DFT results

ScTaCoZn (P4mm, #99) / PBEsol+DMFT / computed bandgap energy: 0.0 eV
CaPdP (P63/mmc, #194), +1% isotropic strain within the (10-10) plane / WC / computed bandgap energy: 0.0 eV